{"formula": "tetragonal Y2Au2In", "sg": "P4/mbm", "xc": "r2SCAN", "crystallographic density Dx [g/cm^3]": 9.74, "energy above the convex hull of competing phases [meV atom⁻¹]": -9, "atomisation energy per atom [eV per atom]": 4.41, "DOS(EF) [per eV per atom]": 0.63}
{"formula": "orthorhombic Ga (gallium)", "sg": "Pnnm", "xc": "PBEsol", "total magnetic moment per atom [μB/atom]": 0.0}